Computed values

MACE-MPA-0 (machine-learned potential) gives AuLaSrS3 (space group Cmcm) a volume per atom of 25.0 Å^3/atom.
r2SCAN gives Ag2KFrTe2 (space group P-3m1) a conduction-band effective mass of 0.10 mₑ.
PBEsol gives CdYCsI6 (space group P312) an incompressibility of 10 GPa.
MS-PBEl gives Zr3MgO (space group Pm-3m) a volume per atom of 18.4 Å^3/atom.